First-principles data

monoclinic Mo1 Nb6 (C2/m)
functional: HSE06
density of states within about 0.2 eV of the Fermi level: 1.001 states/eV per atom

tetragonal Al3 Si1 Sr1 (I4mm)
functional: BLYP
remark: doubtful
density of states within about 0.2 eV of the Fermi level: 0.329 states/eV per atom

cubic Fe1 Mo1 V2 (F-43m)
functional: PBEsol+SOC
density of states within about 0.2 eV of the Fermi level: 0.964 states/eV per atom
largest spin moment on one atom: 1.006 μB
largest orbital moment on one atom, in size: 0.027 μB

hexagonal Au2 Nb1 (P6/mmm)
functional: PBEsol
density of states within about 0.2 eV of the Fermi level: 0.315 states/eV per atom
mean Fermi velocity: 6.230 10⁵ m/s
Drude plasma energy (mean over directions): 4.723 eV
Drude plasma energy (in the basal plane): 3.120 eV
Drude plasma energy (along c): 6.889 eV
resistivity times mean free path, ρλ (mean over directions): 16.24 10⁻¹⁶ Ω m²

trigonal As2 Ca1 Cu2 La1 (P-3m1)
functional: r2SCAN
remark: doubtful: the average over energy may be far from the value at the Fermi level itself, and can even change the other way
density of states within about 0.2 eV of the Fermi level: 0.309 states/eV per atom

rhombohedral La4 Sc1 (R-3m), under 2 GPa pressure
functional: PBEsol
density of states within about 0.2 eV of the Fermi level: 1.646 states/eV per atom

tetragonal Ag1 Ba2 C1 Co1 (P4/mmm), under 6 GPa pressure
functional: HSE12s+SOC
remark: doubtful: the cells may be in different spin or electronic states, so their differences needn't come from the stated change
density of states within about 0.2 eV of the Fermi level: 0.501 states/eV per atom

Ta6Te3S (Amm2), -3% uniaxial strain along [010], other dimensions held
functional: rVV10
density of states within about 0.2 eV of the Fermi level: 0.630 states/eV per atom
uniaxial stress, positive in tension: -6.824 GPa

monoclinic Mo1 Nb3 W4 (Cm)
functional: PBEsol
density of states within about 0.2 eV of the Fermi level: 0.465 states/eV per atom

tetragonal Au2 Mg1 Mn1 N2 Ni4 (I4/mmm), under biaxial strain of -1% in the (100) plane
functional: vdW-DF-cx
remark: not the ground state
density of states within about 0.2 eV of the Fermi level: 0.545 states/eV per atom
spin polarisation near the Fermi level: -3.94 %
largest spin moment on one atom: 3.091 μB

cubic La3 O1 Sn1 (Pm-3m)
functional: WC
density of states within about 0.2 eV of the Fermi level: 1.011 states/eV per atom

rhombohedral Ag4 As2 Ba1 (R-3m)
functional: PBEsol
density of states within about 0.2 eV of the Fermi level: 0.130 states/eV per atom
shear modulus (Hill average): 20.17 GPa
Young's modulus (Hill average): 55.19 GPa
elastic constant C11: 131.8 GPa
elastic constant C12: 63.05 GPa
elastic constant C13: 38.93 GPa

tetragonal Ir1 Pt1 W2 (P4/mmm)
functional: PBEsol
density of states within about 0.2 eV of the Fermi level: 0.573 states/eV per atom
mean Fermi velocity: 4.804 10⁵ m/s
shear modulus (Hill average): 189.4 GPa
Young's modulus (Hill average): 479.9 GPa
Drude plasma energy (mean over directions): 5.956 eV
Drude plasma energy (in the basal plane): 6.653 eV

YTiPdCu (F-43m)
functional: r2SCAN
density of states within about 0.2 eV of the Fermi level: 0.971 states/eV per atom
mean Fermi velocity: 3.321 10⁵ m/s
spin polarisation near the Fermi level: 39.11 %
largest spin moment on one atom: 1.296 μB
Drude plasma energy (mean over directions): 4.856 eV
resistivity times mean free path, ρλ (mean over directions): 10.86 10⁻¹⁶ Ω m²

CsCl-type CoFe, under biaxial strain of +1.2% in the (110) plane
functional: rev-vdW-DF2
density of states within about 0.2 eV of the Fermi level: 0.867 states/eV per atom
mean Fermi velocity: 3.453 10⁵ m/s
spin polarisation near the Fermi level: -62.99 %
largest spin moment on one atom: 2.731 μB
energy relative to the unstrained cell: 3.731 meV/atom
mean in-plane stress, positive in tension: 4.417 GPa
expt.: unstrained CoFe (CuZn type, Pm-3m): ordered moment = 3 μB (for Fe, ordered state)

orthorhombic Ir3 Ru1 (Pmmm)
functional: rSCAN
density of states within about 0.2 eV of the Fermi level: 0.843 states/eV per atom
mean Fermi velocity: 6.129 10⁵ m/s